Computed values

| formula | symmetry | system | functional | minimum Pd–Te interatomic distance in charge state +1 [Å] | minimum Pd–Te interatomic distance in charge state 0 [Å] |
|---|---|---|---|---|---|
| ordered Mg₀.₇₅Cd₀.₂₅Te | #215 | Pdᵢ defect, an ordered alloy | r²SCAN+rVV10 | 2.69 | 2.76 |